Calculated properties

HSE12 run on B2NP (Pmc2_1), (110) surface plane, 12.5-Å-thick slab finished: electron affinity = 3.69 eV
PBEsol run on BaCuBi (I41md), (110) surface, 10.0 Å film finished: electron affinity = 3.21 eV
r2SCAN run on KNCO (R3m), (11-20) surface plane, 6.2-Å-thick slab finished: electron affinity = 0.86 eV
r2SCAN+rVV10 run on ScVO3 (Pnma), (001) surface plane, 5.0-Å-thick slab finished: electron affinity = 3.60 eV